Computed values

FeTa3(PO4)6 (R3) by hybrid DFT (HSE06) → calculated minimum vertical gap between the valence and conduction bands 4.60 eV, calculated fundamental gap including spin–orbit effects 4.56 eV
Tl4PbSe3 (P4/ncc) by r2SCAN+rVV10 → hull distance 0.0 meV per atom, energy of cohesion 3.07 eV per atom, calculated density 9.10 g cm⁻³, ΔEf with SOC -0.412 eV per atom; vs experimental value: density 9.067 g/cm³ (tetragonal, calculated from lattice parameters, X-ray)